Computed values

compound, space group, theory, conduction-band effective mass [m₀]
CsCu(SO4)2, "C2/m, No. 12", r²SCAN, 5.70
anti-Ruddlesden-Popper Ba4Sb2O, "I4/mmm, No. 139", r2SCAN+rVV10, 0.25
NpHCl5, "C2/c, No. 15", r2SCAN+rVV10, 11.00
Li2MgPd3O8, R-3m, r²SCAN, 1.50
Fr2Na3H5, "C2/m, No. 12", r²SCAN, 0.55
ZnGeF6, Fm-3m, r²SCAN, 0.45
CsLiCu2I4, "I222, No. 23", r2SCAN+rVV10, 0.63
NaLiO2, "P6_3/mmc, No. 194", r²SCAN, 0.62
YIrO4, "P2_1/c, No. 14", HSE06, 3.70
Ca2MgBi2, "Cmc2_1, No. 36", r2SCAN+rVV10, 0.30
Ba2Y2O5, "C2/m, No. 12", r²SCAN, 0.74
MgMn3I8, "R-3m, No. 166", r2SCAN+U+rVV10, 1.40
MnFeBr4, "C2/m, No. 12", r2SCAN+U+rVV10, 2.20
Na2WF6, "P4_2/mnm, No. 136", r2SCAN+U, 32.00
Rb2Ag3Cl5, "C2/m, No. 12", r2SCAN+rVV10, 0.46
NaPtO(SO4), "C2/c, No. 15", r²SCAN, 0.36
C18H13ClN2O2, P-1, r2SCAN+rVV10, 2.70
Na4AgF5, "Immm, No. 71", r²SCAN, 0.72
Li3Y2ScSe6, C2/m, r²SCAN, 0.55
NpOCl3, "P4_2/mnm, No. 136", r2SCAN+rVV10, 7.60
MgCd2WO6, "P2_1/c, No. 14", r²SCAN, 0.99
Sr6Pd5O15, C2, r²SCAN, 3.90
Cs2KAgO2, "Pnnm, No. 58", r2SCAN+rVV10, 0.69
Ag2ZrTe3, C2/m, r2SCAN+rVV10, 1.00
Cu3AsS3, "C2/c, No. 15", r²SCAN, 0.63
CsNaMoS4, P21/m, r2SCAN+rVV10, 1.40
ZnTiV(PO4)3, Cc, r2SCAN+U, 34.00
C23H38N2O, "C2, No. 5", r2SCAN+rVV10, 1.40
Pr2ThS5, Pnma, r²SCAN, 0.68
Cd2Mn3O8, C2/m, r2SCAN+U, 1.60
CaCN2, "R-3m, No. 166", r²SCAN, 0.61
Ca4GeN4, "P2_1/c, No. 14", r²SCAN, 0.41